Computed values

MoN (space group P63/mmc) by PW91 (remark: doubtful: it includes the strain energy of another functional's geometry) -> structural energy difference relative to the P63mc form 12.39 meV/atom
wurtzite ZnS (space group P63mc), started as wurtzite by r2SCAN -> structural energy difference relative to the P63mc form 1.30 meV/atom
tin monocarbide (SnC) (space group #156) by MACE-MPA-0 (machine-learned potential) -> structural energy difference relative to the P63mc form -0.29 meV/atom
zinc-blende carborundum by PBEsol (remark: doubtful: it includes the strain energy of another functional's geometry) -> structural energy difference relative to the P63mc form 0.55 meV/atom
beta-gallium monoselenide by vdW-DF-C09 -> structural energy difference relative to the P63mc form 1.10 meV/atom
stannic sulfide (SnS2) (space group #227) by r²SCAN+D3(BJ) -> structural energy difference relative to the P63mc form 1.77 meV/atom
Zn2SSe (space group #160) by PW91 (remark: doubtful: it includes the strain energy of another functional's geometry) -> structural energy difference relative to the P63mc form -1.93 meV/atom
zinc-blende GeC (space group F-43m) by rSCAN -> structural energy difference relative to the P63mc form -1.08 meV/atom
gallium monotelluride (GaTe) (space group #160) by MACE-MPA-0 (machine-learned potential) (remark: doubtful: it includes the strain energy of another functional's geometry) -> structural energy difference relative to the P63mc form -0.09 meV/atom
cadmium monosulfide (CdS) (space group #160) by PET-MAD-S 1.6 (machine-learned potential) -> structural energy difference relative to the P63mc form 0.27 meV/atom
WN (space group P63/mmc) by PBE (remark: doubtful: it includes the strain energy of another functional's geometry) -> structural energy difference relative to the P63mc form -1.66 meV/atom
gallium mononitride (GaN) (space group #187) by vdW-DF-cx (remark: doubtful: it includes the strain energy of another functional's geometry) -> structural energy difference relative to the P63mc form 640.5 meV/atom
magnesium monosulfide (MgS) (space group #160) by r²SCAN+D3(BJ) -> structural energy difference relative to the P63mc form -1.27 meV/atom